Simulation summary

compound; symmetry; system; theory; remark; result
TaNiSi; Pnma; (100) slab, slab thickness = 6.2 Å; r²SCAN; -; DOS near EF (about ±0.2 eV) 0.872 states/eV per atom
L21 CrCo2Ga; -; Mn-for-Cr substitution (Mn_Cr), on 1 of 8 sublattice sites; PBEsol; -; substitution energy E_sub -0.47 eV
KRhTe2; P-3m1; (10-10) slab, slab thickness = 14.1 Å; HSE03+SOC; -; theoretical band gap 0.40 eV
FeNiSe4; C2/m; 2D sheet, layer count 1; LDA; -; WF 5.39 eV
SrS2O; Aea2; -; SevenNet-0 (machine-learned potential); doubtful: the cell and its end members may not have kept one structure; mixing energy relative to SrS3 and SrO3 in the Aea2 structure 78.98 meV atom⁻¹
Ca4Al3Si; Pmm2; neutral H in an interstitial position (H_i), 32-atom simulation cell, with respect to the elemental phases; AM05; doubtful: it includes the strain energy of another functional's geometry; formation energy E_f -0.42 eV
Ba2PbF6; Immm; (001) slab, slab thickness = 19.2 Å; LDA; doubtful: it includes the strain energy of another functional's geometry; specific surface energy 0.55 J m⁻²
Ca2Ni2Ge; -; (100) slab, approximately 9 Å thick, indexed in the ordered unit cell, with Li on the outermost Ca sites; r²SCAN; -; DOS near EF (about ±0.2 eV) 0.646 states/eV per atom
MgPd2As; Cmcm; (001) slab, slab thickness = 10.8 Å; r²SCAN; -; DOS near EF (about ±0.2 eV) 0.474 states/eV per atom
RbNbI4Cl2; P-1; -; sX-LDA; -; reciprocal of the direction-averaged inverse hole effective mass 0.514 mₑ
stannite Cu2HgSnSe4; -; Te-for-Se substitution (Te_Se), on 1 of 16 sublattice sites; LDA; -; theoretical HOMO-LUMO energy gap ΔEHL 0.000 eV
Cs3Au2Br; P4/mmm; -; PBEsol; -; bulk modulus B0 15 GPa